Computed values

crystal, symmetry, case, functional, remark, energy of substitution [eV]
Rh7Sn, Fm-3m, "germanium dopant on a tin site, 1 in 4", DFT (r2SCAN), -, -0.10
Sb4SeTe5, Cm, "sulfur dopant on a tellurium site (site 3 of 5), 1 in 15", rVV10, doubtful, -0.28
ZrPt3S3Se5, Pm, "phosphorus dopant on a sulfur site (next to 2 Pt and 1 Zr), 1 in 6", SOGGA11, doubtful: it includes the strain energy of another functional's geometry, 1.46
BiAt, C2/m, "antimony dopant on a bismuth site (3-fold site), 1 in 12", rVV10, -, 0.02
purple plague (AuAl2), Fm-3m, "lithium dopant on an aluminum site, 1 in 32", DFT (r2SCAN), doubtful, 0.22
Sr5Pt2Sn, Fmmm, "zinc dopant on a platinum site, 1 in 8", DFT (r2SCAN), -, 1.73
CuO, P4_2/mmc, "silicon dopant on an oxygen site, 1 in 16", SevenNet-0 (machine-learned potential), -, 2.78
Ti6ZnBi, Pm-3, "lead dopant on a bismuth site, 1 in 4", PET-OMAD-S (machine-learned potential), -, 0.28
KCuS, Pnma, "iodine dopant on a sulfur site, 1 in 8", MS0, doubtful: it includes the strain energy of another functional's geometry, 2.00
KNa2Au3P2, R-3m, "germanium dopant on a phosphorus site, 1 in 16", DFT (PBEsol), -, 1.09
Cu2In, Fd-3m, "Mg substituting for In, 1 in 8", r2SCAN+SOC, doubtful, -0.43
Hf4TiCN4, I4/m, "oxygen dopant on a nitrogen site, 1 in 16", hybrid DFT (HSE06), -, -1.20
Bi4Si3O12, I-43d, "Zr substituting for Bi, 1 in 8", optPBE-vdW, doubtful: it includes the strain energy of another functional's geometry, -3.24
CrMnAl, I4mm, "niobium dopant on a chromium site, 1 in 9", DFT (r2SCAN), -, 0.35
Ge4Si, Cm, "phosphorus dopant on a silicon site (site 2 of 2), 1 in 6", DFT (r2SCAN), -, 0.68
BaAg2SiSe2Te2, C2, "As substituting for Se, 1 in 8", optB86b-vdW, doubtful: it includes the strain energy of another functional's geometry, 1.31
La2Pd6B, R-3m, "carbon dopant on a boron site, 1 in 4", r2SCAN+D3(BJ), -, 2.21
BaSiP2O8, C2/m, "bromine dopant on an oxygen site (4-fold site), 1 in 24", r2SCAN+rVV10, -, 5.17
YCuSi, P4/nmm, "gallium dopant on a silicon site, 1 in 8", r2SCAN+rVV10+SOC, -, 0.47
Ca2MgCu3As4, P-4m2, "Ni substituting for Cu (4-fold site), 1 in 12", DFT (PBEsol), -, 0.05
LaYGeSe, R3m, "silicon dopant on a germanium site, 1 in 7", r2SCAN+SOC, doubtful: it includes the strain energy of another functional's geometry, 0.49
vacancy-ordered double perovskite Cs2TeBr6, Fm-3m, "Cl substituting for Br, 1 in 24", hybrid DFT (HSE06), doubtful: it includes the strain energy of another functional's geometry, -0.19
Al4Hf2NbC6, R-3m, "tungsten dopant on a hafnium site, 1 in 8", hybrid DFT (HSE06), doubtful, 2.87
Ti4WRu3, P4/mmm, "tantalum dopant on a titanium site (8-fold site), 1 in 16", DFT (PBEsol), -, 0.50
KNaCu2Te2, P-3m1, "bismuth dopant on a tellurium site, 1 in 8", r2SCAN+rVV10, -, 1.83
Sr3CuPtO6, C2/c, "chromium dopant on a platinum site, 1 in 4", hybrid DFT (HSE06), not the ground state, -3.65
Ge3N4, I4_1/amd, "boron dopant on a germanium site (4-fold site), 1 in 12", MACE-MPA-0 (machine-learned potential), -, 0.82
A15 V3Ge, -, "rhodium dopant on a germanium site, 1 in 8", DFT (PBEsol), -, 0.15
BaCaHf2O6, Imm2, "Cl substituting for O (site 2 of 3), 1 in 18", hybrid DFT (HSE06), -, 5.28
RuCu3Al8, Pm-3m, "Fe substituting for Al, 1 in 32", DFT (PBEsol), -, 1.53
HfTe, P4/nmm, "molybdenum dopant on a hafnium site, 1 in 16", rVV10, -, 1.66
Ge2Bi2Te5, R3m, "Cd substituting for Bi (site 2 of 2), 1 in 8", optPBE-vdW, -, -0.12